DFT results

a collision-limit estimate on ωB97M-V//PBE0-D3(BJ) run on gas-phase reaction GaMe2(CF3) → GaMe2 + CF3 (remark: not checked against measurements) finished: upper-bound log10 k(p→∞) at 200 °C, with k in s⁻¹ = -17.4, upper-bound log10 k(p→∞) at 300 °C, with k in s⁻¹ = -11.1, upper-bound log10 k(p→∞) at 400 °C, with k in s⁻¹ = -6.7
a collision-limit estimate on ωB97M(2)//PBE0-D3(BJ) run on gas-phase reaction Re(CF3)(CO)5 → Re(CF3)(CO)4 + CO (remark: not checked against measurements) finished: upper-bound log10 k(p→∞) at 200 °C, with k in s⁻¹ = -1.3, upper-bound log10 k(p→∞) at 300 °C, with k in s⁻¹ = 2.1, upper-bound log10 k(p→∞) at 400 °C, with k in s⁻¹ = 4.5